Simulation summary

Q: What does HSE06 give for hydrogen chloride [Cmc21, No. 36]?
A: The calculated least direct gap is 7.26 eV.